DFT results

When Mn2Ga3 in P-3m1 (-1.2% biaxial strain in the (0001) plane) is calculated with DFT-LDA, the E_strained − E_unstrained is 4.534 meV/atom and the ⟨σ_∥⟩ (tension positive) is -4.666 GPa.
We ran r²SCAN on WPd3Cu2 in P4/mmm (+2% biaxial strain in the (001) plane, other dimensions held) (remark: doubtful) and found that its E_strained − E_unstrained is 14.19 meV/atom.
We ran rev-vdW-DF2 on TiSn2S2Te2Se2 in C2/m (-3% biaxial strain in the (100) plane) (remark: doubtful) and found that its E_strained − E_unstrained is 9.978 meV/atom.
We ran GGA-PBEsol on Rh2O3(II)-type iron sesquioxide (-1.5% biaxial strain in the (100) plane) (remark: doubtful) and found that its E_strained − E_unstrained is 7.425 meV/atom and its ⟨σ_∥⟩ (tension positive) is -9.701 GPa.
When Nb3AlN2 in P63/mmc (-3% biaxial strain in the (0001) plane) is calculated with SevenNet-0 (machine-learned potential), the E_strained − E_unstrained is 3.393 meV/atom and the ⟨σ_∥⟩ (tension positive) is -1.562 GPa.
When lanthanum iron oxide (LaFeO3) in Imma (+1.6% biaxial strain in the (001) plane, other dimensions held) is calculated with GGA-PBEsol (remark: doubtful), the E_strained − E_unstrained is 6.476 meV/atom and the ⟨σ_∥⟩ (tension positive) is 5.590 GPa.
When RbKCl2F12 in R-3 (+1% biaxial strain in the (11-20) plane) is calculated with r²SCAN, the E_strained − E_unstrained is -0.156 meV/atom and the ⟨σ_∥⟩ (tension positive) is 0.417 GPa.
When Ba2CdS3 in Pnma (+3.6% shear strain between [100] and [001]) is calculated with r²SCAN, the E_strained − E_unstrained is 2.912 meV/atom and the shear stress τ is 0.905 GPa.
We ran PET-MAD-S 1.6 (machine-learned potential) on La2AgAuO4 in P-1 (+2% uniaxial strain along [010]) and found that its E_strained − E_unstrained is 1.641 meV/atom and its stress along the uniaxial loading direction (positive for tension) is 1.458 GPa.
When TiPdGe in Pnma (+1% uniaxial strain along [001]) is calculated with GGA-PBEsol, the E_strained − E_unstrained is 1.033 meV/atom and the stress along the uniaxial loading direction (positive for tension) is 2.196 GPa.
When zinc tungsten oxide (ZnWO4) in P2/c (+2% uniaxial strain along [001], other dimensions held) is calculated with r²SCAN, the E_strained − E_unstrained is 3.811 meV/atom and the stress along the uniaxial loading direction (positive for tension) is 5.677 GPa.
When Sc2Hg3Sb4 in P-43m (+2.4% uniaxial strain along [110]) is calculated with PET-MAD-S 1.6 (machine-learned potential), the E_strained − E_unstrained is 2.631 meV/atom and the stress along the uniaxial loading direction (positive for tension) is 1.010 GPa.
We ran GGA-PBEsol on zinc orthosilicate-II (-3% uniaxial strain along [001]) and found that its E_strained − E_unstrained is 2.715 meV/atom and its stress along the uniaxial loading direction (positive for tension) is -2.435 GPa.
When Ag12CuAu in Cmmm (-0.5% uniaxial strain along [100]) is calculated with EAM (force field), the E_strained − E_unstrained is 0.065 meV/atom and the stress along the uniaxial loading direction (positive for tension) is -0.251 GPa.
When 211 MAX phase Ti2AlC (-3% uniaxial strain along [1-100]) is calculated with SevenNet-0 (machine-learned potential), the E_strained − E_unstrained is 6.896 meV/atom and the stress along the uniaxial loading direction (positive for tension) is -5.160 GPa.
We ran GGA-PBEsol on lanthanum orthoarsenate (LaAsO4) in I4_1/amd (-1% biaxial strain in the (001) plane) and found that its E_strained − E_unstrained is 1.872 meV/atom and its ⟨σ_∥⟩ (tension positive) is -1.899 GPa.
When α-PbO2-type tin(IV) oxide (-2.4% uniaxial strain along [001]) is calculated with SevenNet-l3i5 (machine-learned potential), the E_strained − E_unstrained is 4.613 meV/atom and the stress along the uniaxial loading direction (positive for tension) is -4.930 GPa.
When LaY2B6 in R-3m (+3% biaxial strain in the (0001) plane, other dimensions held) is calculated with GGA-PBEsol (remark: doubtful), the E_strained − E_unstrained is 18.73 meV/atom.
When ScSiGeTaO8 in I-4m2 (+2.4% biaxial strain in the (001) plane, other dimensions held) is calculated with PET-MAD-S 1.6 (machine-learned potential), the E_strained − E_unstrained is 16.80 meV/atom and the ⟨σ_∥⟩ (tension positive) is 9.739 GPa.
We ran BKS (force field) on moganite (SiO2) in C2/c (-0.8% biaxial strain in the (010) plane) (remark: doubtful) and found that its E_strained − E_unstrained is 0.954 meV/atom and its ⟨σ_∥⟩ (tension positive) is -1.582 GPa.
We ran GGA-PBEsol on PtCu3 in P4/nmm (+2.4% biaxial strain in the (001) plane, other dimensions held) (remark: doubtful) and found that its E_strained − E_unstrained is 16.34 meV/atom.
We ran PET-OMat-S (machine-learned potential) on MgAgAlSe3 in Cm (-3% uniaxial strain along [010]) and found that its E_strained − E_unstrained is 3.775 meV/atom and its stress along the uniaxial loading direction (positive for tension) is -1.567 GPa.
We ran PET-OMat-S (machine-learned potential) on ZnGa2Se4 in Fd-3m (-1.5% uniaxial strain along [110]) and found that its E_strained − E_unstrained is 1.069 meV/atom and its stress along the uniaxial loading direction (positive for tension) is -0.987 GPa.
We ran PET-OMAD-S+D3(BJ) (machine-learned potential) on β-beryllium monoxide (-0.5% biaxial strain in the (001) plane) and found that its E_strained − E_unstrained is 0.426 meV/atom and its ⟨σ_∥⟩ (tension positive) is -1.951 GPa.
We ran DFT-LDA on CuGaSi2O6 in R3 (-2% biaxial strain in the (0001) plane) and found that its E_strained − E_unstrained is 12.36 meV/atom and its ⟨σ_∥⟩ (tension positive) is -11.06 GPa.
When ZrMo3S8 in Imm2 (+2% biaxial strain in the (010) plane) is calculated with r²SCAN+D3(BJ), the E_strained − E_unstrained is 11.25 meV/atom and the ⟨σ_∥⟩ (tension positive) is 4.746 GPa.
When indium mononitride (InN) (+4.5% shear strain between [11-20] and [1-100]) is calculated with GGA-PBEsol, the E_strained − E_unstrained is 5.211 meV/atom and the shear stress τ is 2.419 GPa.
We ran r²SCAN on GaBN2 in P-4m2 (+1% uniaxial strain along [110]) and found that its E_strained − E_unstrained is 0.799 meV/atom and its stress along the uniaxial loading direction (positive for tension) is 3.321 GPa.
When Ca3SiO in Imma (+1% uniaxial strain along [010]) is calculated with r²SCAN, the E_strained − E_unstrained is 0.717 meV/atom and the stress along the uniaxial loading direction (positive for tension) is 1.206 GPa.
When Ag7Zr6F31 in R-3 (+0.5% uniaxial strain along [11-20]) is calculated with GGA-PBEsol, the E_strained − E_unstrained is 0.077 meV/atom and the stress along the uniaxial loading direction (positive for tension) is 0.396 GPa.
We ran r²SCAN on Hg2Be2SeTe3 in P3m1 (+2.4% biaxial strain in the (10-10) plane) and found that its E_strained − E_unstrained is 8.857 meV/atom and its ⟨σ_∥⟩ (tension positive) is 2.165 GPa.
When cupric molybdate-III (-2% biaxial strain in the (001) plane) is calculated with MACE-MPA-0 (machine-learned potential), the E_strained − E_unstrained is 4.466 meV/atom and the ⟨σ_∥⟩ (tension positive) is -3.087 GPa.